Calculated properties

formula  system  functional  remark  energy of the adsorbed products relative to the separated reactants [eV]
OH-terminated amorphous HfO2 (6.7 OH nm⁻²)  reaction Si2H6 → SiH3* + SiH3*, 1.19 nm² periodic slab model  r2SCAN+rVV10  not checked against measurements; one patch of a glass that a learned potential made; other bonds change too  -0.57